1. hexagonal boron nitride, under biaxial strain of +2% in the (0001) plane: rVV10 (remark: doubtful) hole effective mass (harmonic mean over directions) 0.988 m₀
2. CdZn2Te3 (space group P63mc): PBE+D3(BJ) hole effective mass (harmonic mean over directions) 0.227 m₀
3. t-zirconium oxide, applied [110]–[001] shear of +3.38%: GLLB-SC (remark: doubtful) hole effective mass (harmonic mean over directions) 1.797 m₀
4. Ta₂O₅ (tantalum(V) oxide) (space group #65), under biaxial strain of +0.5% in the (001) plane: rev-vdW-DF2 hole effective mass (harmonic mean over directions) 2.055 m₀, strain energy 1.231 meV/atom, average in-plane stress (σxx + σyy)/2 (tensile > 0) 2.814 GPa
5. Zr₂HfSiO₈ (space group #12), -3% uniaxial strain parallel to [100]: MS2 hole effective mass (harmonic mean over directions) 2.793 m₀, strain energy 4.654 meV/atom, uniaxial stress σ (positive in tension) -4.392 GPa
6. ZrMo2O8 (space group C2/c), -1.5% biaxial strain in the (010) plane: DFT (PBE) hole effective mass (harmonic mean over directions) 1.891 m₀, strain energy 3.110 meV/atom, average in-plane stress (σxx + σyy)/2 (tensile > 0) -2.319 GPa
7. berlinite (AlPO4) (space group P3121), +3% uniaxial strain along [11-20]: DFT-LDA (remark: doubtful) hole effective mass (harmonic mean over directions) 4.678 m₀
8. Hf₂LaNaO₆ (space group #225): DFT (PBEsol) (remark: doubtful) hole effective mass (harmonic mean over directions) 1.363 m₀
9. InScN₂ (space group #123), under 3 GPa: DFT (PBE) (remark: doubtful) hole effective mass (harmonic mean over directions) 0.537 m₀
10. In₂ScLuN₄ (space group #8): r2SCAN meta-GGA (remark: doubtful) hole effective mass (harmonic mean over directions) 0.606 m₀
11. CdCaAsBr (space group #25): DFT (PBE) (remark: doubtful) hole effective mass (harmonic mean over directions) 1.754 m₀
12. In₃Sc₂BN₆ (space group #8): DFT (PBE) hole effective mass (harmonic mean over directions) 1.068 m₀
13. HgMgI₄ (space group #115): PBE+D3(BJ) hole effective mass (harmonic mean over directions) 0.802 m₀, modulus of rigidity (Hill average) 5.32 GPa, Hill-averaged Young's modulus 14.07 GPa, elastic constant C11 30.30 GPa, elastic constant C12 3.54 GPa
14. AlInO₃ (space group #12), +3% uniaxial strain parallel to [001]: DFT (PBEsol) (remark: doubtful) hole effective mass (harmonic mean over directions) 3.422 m₀
15. CuAu-ordered AlGaAs₂, under biaxial strain of -1% in the (001) plane: DFT-LDA hole effective mass (harmonic mean over directions) 0.159 m₀, strain energy 1.654 meV/atom, average in-plane stress (σxx + σyy)/2 (tensile > 0) -1.210 GPa
16. AlSc₅N₆ (space group #12): r2SCAN meta-GGA hole effective mass (harmonic mean over directions) 0.360 m₀
17. YSc2Ga3N6 (space group Cm): DFT (PBEsol) hole effective mass (harmonic mean over directions) 0.721 m₀
18. GaSc₂YN₄ (space group #123): DFT (PBE) hole effective mass (harmonic mean over directions) 0.341 m₀
19. Li2TaNbO6 (space group P4/m): DFT (PBE) hole effective mass (harmonic mean over directions) 1.718 m₀
20. Si₂C₃ (space group #119), +1.2% uniaxial strain parallel to [001]: DFT-LDA hole effective mass (harmonic mean over directions) 0.549 m₀, strain energy 1.857 meV/atom, uniaxial stress σ (positive in tension) 5.456 GPa
21. HgZn3Se2Te2 (space group Pmm2): PBEsol+D3(BJ) hole effective mass (harmonic mean over directions) 0.093 m₀
22. Au3TaSe3S (space group R3m): revPBE hole effective mass (harmonic mean over directions) 0.481 m₀
23. TiZrBa₂O₆ (space group #123): DFT (PBEsol) (remark: doubtful) hole effective mass (harmonic mean over directions) 1.181 m₀
24. beta-quartz silicon(IV) oxide, -3.6% uniaxial strain parallel to [11̄00]: GLLB-SC (remark: doubtful) hole effective mass (harmonic mean over directions) 3.166 m₀